Simulation summary

hexagonal Sc₂O₂Se(101̄0) surface [P6₃/mmc]
functional: r2SCAN
remark: may be polar
specific surface energy: 1.68 J m⁻²